DFT results

Calculations on one I atom in Rh(111) (substitutional site, top surface layer) (I relaxes off the site) with RPBE on rescaled rev-vdW-DF2 geometries (remark: the same calculation in rev-vdW-DF2 missed its lab check on pure metals) yield a substitution energy (I taken from gaseous HI minus ½ H2, Rh returned to solid Rh) of -0.41 eV and a segregation energy (from the like site 4.3 Å deep, negative if this site is favored) of -3.22 eV.

Calculations on the m-HfO<sub>2</sub>(011) surface (P21/c phase) (with water at a chemical potential of -1.5 eV from a free molecule's energy at 0 K, lowest termination found) with r²SCAN+rVV10 (remark: not checked against measurements) yield a water coverage of 5.4 H2O per nm².